## clean (110) face of GeO2 in the tetragonal rutile structure, etch step NF3(g) → F (on 1 Ge) + NF2 (on 1 O) (NF3 breaking its N-F bond), 1.07 nm² surface cell
r²SCAN+rVV10 results
remark: sensitive to the slab's thickness; charges from the smooth valence density
Bader effective charge of the reacting Ge atom at the reaction's saddle point: 2.58 e
Bader effective charge of the reacting O atom at the reaction's saddle point: -1.23 e
Bader effective charge of the reacting N atom at the reaction's saddle point: 0.94 e
Bader effective charge of the reacting F atom at the reaction's saddle point: -0.55 e